r2SCAN+SOC predicts that tetragonal LaSc<sub>2</sub>Ga<sub>3</sub> (P4/mmm) has a calculated bandgap of 0.00 eV. PBEsol+D3 gives cubic CsKSe (F-43m) a calculated bandgap of 1.77 eV. sX-LDA gives orthorhombic Al<sub>5</sub>Sb<sub>3</sub>Te<sub>3</sub> (Pmm2) a calculated bandgap of 1.03 eV. HISS gives cubic LiRu<sub>2</sub>Si (Fm-3m) a calculated bandgap of 0.00 eV. LDA gives orthorhombic WNi (Pmma) a calculated bandgap of 0.00 eV. PBEsol predicts that orthorhombic Ga<sub>2</sub>NSb (Pmc2<sub>1</sub>) has a calculated bandgap of 0.00 eV. HISS+SOC predicts that orthorhombic AuInSn (Pmn2<sub>1</sub>) has a calculated bandgap of 0.00 eV. r2SCAN predicts that marcasite-type RuAs2 (Pnnm) (+1% uniaxial strain along [001]) has a calculated bandgap of 0.55 eV. In experiments on unstrained RuAs2 (Pnnm), the optical gap is 0.8 eV (powder, 295 K, approximate, diffuse reflectance). evGW@r2SCAN predicts that dehydroxylated pyrophyllite (Al2Si4O11) (P-1) (+2.25% biaxial strain in the (001) plane, other dimensions held) has a calculated bandgap of 8.27 eV. HSE06 gives D022 niobium trialuminide (I4/mmm) (uniaxial strain ε = -0.5% along [100]) a calculated bandgap of 0.00 eV. In experiments on unstrained NbAl3 (tI8 (Al3Ti type), I4/mmm), the band gap is 0 eV (a metal, no gap). PBEsol gives MgIn4As4Se (R3m) a calculated bandgap of 0.00 eV. HSE06+D3 gives hexagonal TiClI<sub>3</sub> (P6<sub>3</sub>mc) (at 1.5 gigapascals) a calculated bandgap of 2.58 eV. rMS-RPBEl gives RhAl3 (Cmcm) (on the lattice of AgAl3) a calculated bandgap of 0.00 eV. GW (G0W0@r2SCAN) gives orthorhombic Ba<sub>2</sub>ZnO<sub>3</sub> (Pnma) a calculated bandgap of 4.10 eV. HSE06 gives trigonal ordered Cs<sub>0.5</sub>K<sub>0.5</sub>Se<sub>0.5</sub>S<sub>0.5</sub> (P3m1) a calculated bandgap of 2.18 eV. r2SCAN predicts that hexagonal Cu<sub>3</sub>Sn (P6<sub>3</sub>/mmc) (-2% (0001) biaxial strain) has a calculated bandgap of 0.00 eV. As measured, unstrained Cu3Sn (phase not stated) has a band gap of 0 eV (a metal, no gap). MS2 predicts that AlWCN (P3m1) has a calculated bandgap of 0.00 eV. GW (G0W0@HSE06) predicts that YTeBr (Pmmn) (+1% biaxial strain in the (001) plane) has a calculated bandgap of 2.70 eV. HSE06 predicts that orthorhombic Si<sub>3</sub>CSn<sub>2</sub> (Imm2) (-1.5% (100) biaxial strain) has a calculated bandgap of 0.00 eV. LDA predicts that Mo3S2SeTe3 (Cm) (at 4 GPa) has a calculated bandgap of 0.44 eV. HISS+SOC gives orthorhombic Pt<sub>2</sub>CuLi (Pmmm) (lattice fixed to that of Pt<sub>2</sub>CuZn) a calculated bandgap of 0.00 eV. LDA predicts that cubic MgSc<sub>3</sub>O (Pm-3m) has a calculated bandgap of 0.00 eV. r2SCAN gives tetragonal RuIn<sub>3</sub> (P4<sub>2</sub>/mnm) (+1.2% shear, axes [001] and [110]) a calculated bandgap of 0.38 eV. evGW@r2SCAN predicts that Cu2ZnSnS3Se (P1) (+2% uniaxial strain along [010]) has a calculated bandgap of 0.59 eV. MS-PBEl gives AuSi (Immm) a calculated bandgap of 0.00 eV. ωB97X predicts that PbNb2O6 (C2/m) (+3% biaxial strain in the (001) plane) has a calculated bandgap of 8.64 eV. N12-SX predicts that Ba5V4O15 (P-3m1) has a calculated bandgap of 2.66 eV. PBEsol gives triclinic Sr<sub>2</sub>TlInBrCl<sub>5</sub> (P1) a calculated bandgap of 3.58 eV. HSE06 gives cubic YAlF<sub>6</sub> (Fm-3m) a calculated bandgap of 9.55 eV. HSE06 gives trigonal SrMg<sub>2</sub>PAs (P3m1) (lattice fixed to that of CaMg<sub>2</sub>PAs) a calculated bandgap of 1.85 eV. DD-r2SCANH gives Sr2LaTaO6 (C2/m) a calculated bandgap of 6.18 eV. v2-sregTM gives Cd2Zn3S2Se3 (Imm2) a calculated bandgap of 1.28 eV.